We ran r²SCAN+rVV10//rev-vdW-DF2 on the reaction Ru(Me-amd)2(CO)2* → Ru(Me-amd)2(CO)* + CO* on Ru(10-15) (Me-amd: N,N'-dimethylacetamidinate) (remark: this method puts whole depositions too far uphill) and found that its reaction energy (each species adsorbed separately) is -1.11 eV.
When the reaction CHC(C)O* + O* → CC(C)O* + OH* on Mo(321) is calculated with optB88-vdW//rev-vdW-DF2 (remark: not checked against measurements), the reaction energy (each species adsorbed separately) is 0.82 eV.